{"formula": "BaSr2SiO5", "sg": "I4/mcm", "case": "(3 0 1) slab", "xc": "DFT-r2SCAN", "remark": "may be polar", "surface energy [J/m²]": 1.14}
{"formula": "LuAP perovskite", "case": "(1 0 0) slab, atoms: as cut", "xc": "r²SCAN+rVV10", "semilocal ionisation energy [eV]": 8.08, "semilocal electron affinity [eV]": 1.28}
{"formula": "CdInAsS", "sg": "R3m", "xc": "DFT-r2SCAN", "shear modulus [GPa]": 23, "Young's modulus [GPa]": 62}
{"formula": "ZrB (zirconium monoboride)", "sg": "R-3m", "xc": "r²SCAN+D4", "formation energy [eV per atom]": -0.77}
{"formula": "Nb4VZnSb2", "sg": "I4/mcm", "case": "(1 0 0) slab", "xc": "DFT-r2SCAN", "surface energy [J/m²]": 1.71}
{"formula": "Bi2O3 (bismuth oxide)", "sg": "Pccn", "xc": "DFT-HSE06", "formation energy [eV per atom]": -1.11, "observed": "Bi2O3 (P21/c): formation enthalpy -573.9 kJ/mol"}
{"formula": "Ba3Ca2Si2N6", "sg": "C2/c", "xc": "HSE06 with spin-orbit coupling where it matters, at 300 K", "density-of-states mass of the electrons in HSE06 [mₑ]": 0.56}
{"formula": "Tl2ThTe3", "sg": "C2/m", "xc": "DFT-r2SCAN", "magnetic moment [μB per atom]": 0.00}
{"formula": "BiSc4Te3", "sg": "I4/mmm", "xc": "DFT-r2SCAN", "magnetic moment [μB per atom]": 0.00}
{"formula": "Y3BiTe2", "sg": "C2/m", "xc": "DFT-r2SCAN", "bulk modulus [GPa]": 63}
{"formula": "Sr2GeO4 (strontium orthogermanate)", "sg": "Pna2_1", "case": "Cu_i defect", "xc": "the study of a defect in HSE06 (with r²SCAN's lattice and size correction)", "defect's donor level by HSE06, below the conduction-band bottom [eV]": 1.29, "defect's acceptor level by HSE06, above the valence-band top [eV]": 4.19, "defect's deepest level by HSE06, from the nearer band edge [eV]": 1.75}
{"formula": "Heusler Co2VAl", "case": "(1 1 0) slab", "xc": "DFT-r2SCAN", "work function [eV]": 4.78}
{"formula": "TaNi2TeSe", "sg": "Pnma", "xc": "r²SCAN+rVV10", "density [g/cm³]": 9.07, "energy above competing phases [meV/atom]": -4, "cohesive energy [eV/atom]": 5.14, "states at Fermi level [per eV per atom]": 0.52}
{"formula": "Ti3NbPb2C2", "sg": "P3m1", "xc": "r²SCAN+rVV10", "density [g/cm³]": 8.97, "energy above competing phases [meV/atom]": 19, "cohesive energy [eV/atom]": 6.02, "states at Fermi level [per eV per atom]": 0.58}
{"formula": "Hf3Zn3N", "sg": "Fd-3m", "xc": "DFT-r2SCAN", "bulk modulus [GPa]": 150}
{"formula": "HgSb2", "sg": "P-3m1", "case": "C_i defect", "xc": "r²SCAN+rVV10", "volume that one added C atom takes up [Å³]": 14.9, "change of the cell's net moment with one C atom added [μB]": 0.00}